Calculated properties

Task: estimate the PET-OMat-S (machine-learned potential) result for the copper tin tungsten oxide Cu₂SnWO₆ (R3̄, no. 148).
Answer: mean atomic volume 11.4 A^3/atom

Task: estimate the PBE+D3(BJ) result for SiC (P3m1).
Answer: calculated smallest direct gap 2.853 eV
In the lab, SiC (cubic, F-43m) shows a smallest direct gap of 6.0 eV (300 K).